{"formula": "H3PO4/H3O⁺ pathway for Si–N cleavage of the SiO_xN_y model cluster Si(OSiH3)3-NHSiH3 in water", "case": "3 extra explicit H2O, [preassociated etchant] = 1 M, associative mechanism", "xc": "PBE0-D3(BJ)/SMD//B3LYP-D4", "remark": "this method missed its lab check; the change with temperature is unreliable; ωB97M-V's Si-N barriers are far below those from measured etch rates", "log10 of the Eyring rate constant per bond (s⁻¹) at 80 °C and 1 M preassociated etchant": 4.6, "log10 of the Eyring rate constant per bond (s⁻¹) at 160 °C and 1 M preassociated etchant": 4.1}